| formula | symmetry | case | method | DOS within ~0.2 eV of EF [states/eV per atom] |
|---|---|---|---|---|
| hexagonal TaMoSe4 | P-6m2, hexagonal | -1.2% strain applied along the [1-100] axis | optB88-vdW | 0.439 |